Simulation summary

At the DFT-r2SCAN level, ScAgHfS4 (space group Imma) shows a computed minimum vertical band gap of 0.960 eV.

At the r2SCAN+D3(BJ) level, TiSeS4 (space group P2/m) ((100) in-plane biaxial strain of -3.6%, no out-of-plane cell relaxation) shows a computed minimum vertical band gap of 0.710 eV.

At the optB88-vdW level, C2H5O3Re (space group P2_1/c) (P = 3 GPa) shows a computed minimum vertical band gap of 3.606 eV.

According to MGGAC, La2SnN2Se2 (space group I4/mmm) has a computed minimum vertical band gap of 1.421 eV.